First-principles data

With r2SCAN, we obtain for an O atom (bonded to 2 In and 2 Zn; 3.04 Å from the defect) at an O vacancy (charge 0; the missing O was bonded to 1 In, 1 Ga and 1 Zn; nearest metals In at 1.4 Å, Ga at 1.4 Å, Zn at 2.6 Å, Zn at 3.4 Å and Zn at 3.5 Å) in amorphous InGaZnO4 of low density (5.24 g/cm³) (remark: such values missed their lab check; a learned potential made the glass) a quadrupole coupling C_Q of ¹⁷O of 3.80 MHz and a field-gradient asymmetry η of 0.82.